Simulation summary

Formula; Symmetry; Case; Method; Result
Zn2SiO5; Cm; Cu substituting for Zn, 1 in 8; DFT-PBEsol; "cell spin magnetic moment 1 μB; highest spin magnetic moment among all atomic sites 0.518 μB"
Hf2PtPdGe2; Cm; -; DFT (LDA); computed energy band gap 0.90 eV
LaCu2GeSi; I4mm, tetragonal; Al on the Si site (Al_{Si}), 1/5 substitution; DFT-r2SCAN; "a 4.205 Å; c-axis length 10.02 Å; avg. dopant–NN distance (5 neighbors) 2.493 Å; relative variation of the volume per atom 0.986 %"
HfTa5Mn6; Cmmm; -; DFT-PBEsol; "a 4.298 Å; lattice parameter b 12.88 Å; c-axis length 6.077 Å; mass density 13.95 g cm⁻³; ⟨d_NN⟩ 2.610 Å; separation of the closest pair of atoms 2.601 Å"